zinc blende GeSn(1 1 0) slab, H-terminated 6.6 Å slab
functional: rev-vdW-DF2
IP: 4.81 eV

Al₂CuNi(1 1 0) slab in P4/mmm, 6.1-Å-thick slab
functional: MACE-MPA-0 (machine-learned potential)
E_surf: 1.23 J/m²

TaNbC2 in R-3m
functional: r²SCAN
average volume per atom: 11.2 Å³ per atom

Zn2SSe in P-4m2, Al substituting for Zn (next to 4 S), 1 in 16
functional: r²SCAN
substitution energy E_sub: 1.23 eV

C₂SiTa(112̄0) slab in R3m, 8.0-Å-thick slab
functional: optB88-vdW
work function: 4.43 eV

La3YO6 in Cm, neutral Y-on-La antisite (site 2 of 3), 30-atom cell, from the pure elements
functional: GGA-PBE
remark: doubtful: it includes the strain energy of another functional's geometry
E_f: -0.53 eV

Ge₃Ni₄Si in Pm, neutral silicon vacancy, cell size N_atoms = 32
functional: GGA-PBEsol
mean density of states in a window of roughly ±0.4 eV centred on E_F: 0.333 states/eV per atom

wurtzite BAs in P63mc, neutral B vacancy, 36-atom cell
functional: r2SCAN+D3(BJ)
largest on-site spin moment: 0.154 Bohr magnetons

MgO₆SbV in Cm
functional: MS2
remark: doubtful: it includes the strain energy of another functional's geometry
formation energy referenced to the C2/m phases of MgV₂O₆ and MgSb₂O₆: 16.17 meV/atom

1T'-tantalum(IV) telluride(0 1 0) slab, 5.4-Å-thick slab
functional: GGA-PBEsol
mean nearest-neighbour (NN) spacing: 2.672 angstrom
film thickness (nucleus to nucleus): 4.224 angstrom
minimum interatomic distance: 2.589 angstrom

NbMoSe4 in P-6m2, neutral Se vacancy (next to 3 Mo), 24-atom cell
functional: PBE+D3(BJ)
mean density of states in a window of roughly ±0.4 eV centred on E_F: 0.504 states/eV per atom

CoMo₂Ni(1 1 0) slab in Pmmm, 4.3-Å-thick slab
functional: GGA-PBE
E_surf: 2.37 J/m²

wurtzite GaP in P63mc, (11-20) surface, 5.8 Å film
functional: HSE06@PBE
electron affinity (EA): 4.29 eV
lab value: GaP (F-43m): electron affinity = 4 eV (300 K)

Al₂AsIn₂Sb₃ in Cmm2
functional: HSE03
calculated bandgap energy: 0.75 eV

Co₃Ge₂ in P6̄m2
functional: SevenNet-l3i5 (machine-learned potential)
enthalpy of formation: -0.15 eV/atom

CdSSeZn in P3m1, antimony substituting for selenium (next to 1 Cd and 3 Zn), site fraction 1/8
functional: DFT-LDA
lattice parameter a: 3.988 angstrom
unit-cell parameter c: 13.40 angstrom
average bond length at the dopant site (4 nearest neighbors): 2.582 angstrom
relative change in volume per atom: 1.112 %

S₂SeZn₃(1 0 0) slab in Imm2, 7.7-Å-thick slab
functional: PBE+D4
IP: 5.93 eV

marcasite-type RuP2 in Pnnm, (010) surface, 11.7 Å film
functional: GGA-PBE
IP: 5.42 eV

O₈SiTiZr₂ in I4̄m2
functional: MACE-MPA-0 (machine-learned potential)
average volume per atom: 12.1 Å³ per atom

Hg₄SSeTe₂ in Pm
functional: GGA-PBEsol
ω_max(Γ) of the simulation cell: 236.6 1/cm
formation energy referenced to the Pmm2 phases of Hg₄SeTe₃ and Hg₄SeS₃: 8.838 meV/atom

Pd₂Pt in P3̄m1, cobalt substituting for platinum, site fraction 1/9
functional: MACE-MPA-0 (machine-learned potential)
substitution energy E_sub: 0.00 eV

1T-palladium ditelluride(101̄0) slab, 7.1-Å-thick slab
functional: GGA-PBE
mean nearest-neighbour (NN) spacing: 2.677 angstrom
film thickness (nucleus to nucleus): 5.526 angstrom
minimum interatomic distance: 2.675 angstrom

Ge₂HfSi₂Ti in F222
functional: PET-MAD-S 1.6 (machine-learned potential)
B_0: 117 GPa

GST-124 in R3̄m
functional: r²SCAN
mean density of states in a window of roughly ±0.4 eV centred on E_F: 0.428 states/eV per atom